Calculated properties

* orthorhombic Tl3IBr2 [Immm, no. 71]: r²SCAN (remark: doubtful) directional harmonic mean hole mass ⟨1/mh*⟩⁻¹ 0.406 m0
* orthorhombic GaVO4 [Cmcm, no. 63]: PBEsol+U directional harmonic mean hole mass ⟨1/mh*⟩⁻¹ 1.762 m0, isotropic shear modulus μ (Hill approximation) 58.29 GPa, E_Hill 147.2 GPa, ω_max(Γ) of the simulation cell 942.9 1/cm, Poisson's ratio from the Hill-averaged bulk and shear moduli 0.262, longitudinal sound velocity vl (polycrystalline) 6.384 km s⁻¹
* trigonal Sc2O2S [P-3m1, no. 164]: WC directional harmonic mean hole mass ⟨1/mh*⟩⁻¹ 0.695 m0
* MgCd2ZnSe4 [R3m]: r²SCAN+D3(BJ) directional harmonic mean hole mass ⟨1/mh*⟩⁻¹ 0.360 m0
* rhombohedral LiMgBi [R-3m, no. 166]: r²SCAN directional harmonic mean hole mass ⟨1/mh*⟩⁻¹ 0.192 m0, isotropic shear modulus μ (Hill approximation) 23.15 GPa, E_Hill 55.94 GPa, Poisson's ratio from the Hill-averaged bulk and shear moduli 0.208, longitudinal sound velocity vl (polycrystalline) 3.509 km s⁻¹
* triclinic Li6Br2I3Cl [P1, no. 1]: r²SCAN+D3(BJ) (remark: doubtful) directional harmonic mean hole mass ⟨1/mh*⟩⁻¹ 1.274 m0
* tetragonal GeSi4C5 [I-4m2, no. 119]: optB88-vdW (remark: doubtful) directional harmonic mean hole mass ⟨1/mh*⟩⁻¹ 0.496 m0
* orthorhombic AlAsO4 [Cmcm, no. 63]: v2-sregTM (remark: doubtful) directional harmonic mean hole mass ⟨1/mh*⟩⁻¹ 2.820 m0
* rhombohedral KZn2BO3Br2 [R32, no. 155]: r²SCAN directional harmonic mean hole mass ⟨1/mh*⟩⁻¹ 2.084 m0
* YAgTe2 [P-3m1]: r²SCAN+D3(BJ)-ATM directional harmonic mean hole mass ⟨1/mh*⟩⁻¹ 0.251 m0
* rhombohedral InScZnO4 [R3m, no. 160]: r²SCAN directional harmonic mean hole mass ⟨1/mh*⟩⁻¹ 1.930 m0
* tetragonal Mg2HgZnSe4 [I-42m, no. 121]: mBEEF directional harmonic mean hole mass ⟨1/mh*⟩⁻¹ 0.388 m0